Computed values

We ran AM05 on MgCdO2 in P3m1 and found that its hole mass (harmonic mean over directions) is 0.635 m_e.
We ran DFT (PBEsol) on tetragonal Ge4 Si3 Sn1 in I-42m, tetragonal and found that its volume is 22.8 Å³ per atom.
When the wurtzite ZnO (10-10) surface in P63mc, hexagonal (11.4 Å thick film) is calculated with DFT (r2SCAN), the surface energy is 1.11 J/m².
We ran PBE+D3(BJ) on a nanosheet of monoclinic Mo2 S7 Se1 W2 in Pm, monoclinic (1-layer) and found that its cleavage energy is 0.54 J/m².
We ran DFT (PBEsol) on orthorhombic Ba2 O6 Ta1 Zr1 in Cmmm, orthorhombic and found that its density of states within about 0.4 eV of the Fermi level is 0.188 states/eV per atom.
When the (110) surface of SnSi3 in C2/m (3.9 Å film, hydrogen-capped) is calculated with DFT (r2SCAN), the calculated band gap is 3.26 eV.
We ran rVV10 on orthorhombic RuB2 and found that its density of states within about 0.2 eV of the Fermi level is 0.217 states/eV per atom.
We ran DFT (PBE) on the rhombohedral Ag1 Bi1 S2 (11-20) surface in R-3m, rhombohedral (8.1 Å thick film) and found that its electron affinity is 3.75 eV.